1. trigonal AuCuSn2 in P-3m1: revPBE+D3(BJ) V/N 20.3 A^3/atom
2. orthorhombic Ta2VTiSi4 in Pmm2, +2.25% shear strain between [010] and [001]: r2SCAN mean nearest-neighbour distance 2.573 angstrom, shortest V nearest-neighbour distance 2.534 angstrom, distance from V to its farthest first-shell neighbor 3.061 angstrom
3. Rb2AgMnF6 in Fm-3m, -0.8% uniaxial strain along [111]: vdW-DF-cx mean density of states in a window of roughly ±0.2 eV centred on E_F 0.218 states/eV per atom, spin polarization near E_F 100 %, largest on-site spin moment 3.663 μB
4. SnSi3C4 in P3m1: PBEsol C33 473.8 GPa, C44 119.3 GPa
5. Al8BC5 in R-3m, -1.6% uniaxial strain along [0001]: PBEsol average transverse strain 0.301 %
6. orthorhombic SnO in Cmc2_1: LDA (remark: doubtful: it relaxed to a cell whose proportions differ from the given one's by over 8%) m_h* (harmonic average over directions) 0.753 m₀
7. tetragonal Cr2AlO4 in I4_1/amd: PBE theoretical VBM–CBM gap 0.00 eV
8. tetragonal SnGeO2 in P4mm: HSE06@PBE theoretical VBM–CBM gap 1.40 eV
9. orthorhombic HfSnO4 in Cmmm, -1.5% uniaxial strain along [010]: PBE (remark: without LO-TO splitting) top zone-centre optical mode 756 cm^-1
10. langasite-type Ba3Ga3Si2NbO14: SevenNet-0 (machine-learned potential) V/N 14.8 A^3/atom
11. hexagonal BaY2Zr in P-6m2: PBE heat of formation 0.23 eV atom⁻¹
12. Pb2ZrTiO6 in P4/mmm: LDA (VWN) theoretical E_g (direct) 1.611 eV